Calculated properties

r2SCAN predicts that the metal atom (of those within 4 Å) whose 1s level changes most at interstitial H (charge +1) in a-InGaZnO (In:Ga:Zn = 5:1:3) (remark: such values missed their lab check; a learned potential made the glass; some sites aren't minima in HSE06; some sites include a lasting rearrangement of the glass) has an absolute ⁶⁷Zn C_Q (mean of 8 sites where that metal is Zn) of 25.2 MHz, a smallest absolute ⁶⁷Zn quadrupole coupling constant C_Q among 8 sites occupied by Zn of 17.0 MHz, an upper end of the range of ⁶⁷Zn C_Q magnitudes across 8 sites occupied by zinc of 46.2 MHz and a 1σ dispersion in the magnitude of C_Q (e²qQ/h) for ⁶⁷Zn over 8 zinc sites of 10.9 MHz.

r2SCAN predicts that the nearest metal to an H on metal at an O vacancy holding two H (charge 0) in amorphous InGaZnO₄ with a low mass density of 4.75 g cm⁻³ (remark: such values missed their lab check; a learned potential made the glass; some sites include a lasting rearrangement of the glass) has an absolute ⁶⁷Zn C_Q (mean of 6 sites where that metal is Zn) of 20.4 MHz, a smallest absolute ⁶⁷Zn quadrupole coupling constant C_Q among 6 sites occupied by Zn of 8.5 MHz, an upper end of the range of ⁶⁷Zn C_Q magnitudes across 6 sites occupied by zinc of 29.7 MHz, a 1σ dispersion in the magnitude of C_Q (e²qQ/h) for ⁶⁷Zn over 6 zinc sites of 7.8 MHz, an average absolute value of e²qQ/h (C_Q) for ⁷¹Ga at 8 such sites occupied by gallium of 19.6 MHz and a smallest absolute ⁷¹Ga NQCC (C_Q) across 8 sites where that atom is Ga of 5.2 MHz.

LAK on r²SCAN geometries gives the nearest metal to an H on metal at interstitial H (charge -1) in amorphous oxide of In and Zn in the atomic ratio 2:1 (remark: such values missed their lab check; a learned potential made the glass; some sites may ionize in a larger cell; some sites include a lasting rearrangement of the glass; most sites probably have a lower form) an absolute ⁶⁷Zn C_Q (mean of 16 sites where that metal is Zn) of 19.3 MHz, a smallest absolute ⁶⁷Zn quadrupole coupling constant C_Q among 16 sites occupied by Zn of 9.7 MHz, an upper end of the range of ⁶⁷Zn C_Q magnitudes across 16 sites occupied by zinc of 27.1 MHz, a 1σ dispersion in the magnitude of C_Q (e²qQ/h) for ⁶⁷Zn over 16 zinc sites of 4.3 MHz, an average absolute quadrupolar coupling constant C_Q of Zn-67, 11 sites bonded to 3 O and 1 H of 19.7 MHz and an average absolute quadrupolar coupling constant C_Q of Zn-67, 4 sites bonded to 4 O and 1 H of 17.7 MHz.

LAK on r²SCAN geometries gives a metal with a share of the trapped electrons at an O vacancy (charge 0) in a-InGaZnO (In:Ga:Zn = 2:1:1) (remark: such values missed their lab check; a learned potential made the glass; some sites may ionize in a larger cell) an absolute ⁶⁷Zn C_Q (mean of 6 sites where that metal is Zn) of 23.0 MHz, a smallest absolute ⁶⁷Zn quadrupole coupling constant C_Q among 6 sites occupied by Zn of 15.8 MHz, an upper end of the range of ⁶⁷Zn C_Q magnitudes across 6 sites occupied by zinc of 45.9 MHz, a 1σ dispersion in the magnitude of C_Q (e²qQ/h) for ⁶⁷Zn over 6 zinc sites of 11.7 MHz, an average absolute value of e²qQ/h (C_Q) for ⁷¹Ga at 21 such sites occupied by gallium of 20.1 MHz and a smallest absolute ⁷¹Ga NQCC (C_Q) across 21 sites where that atom is Ga of 10.9 MHz.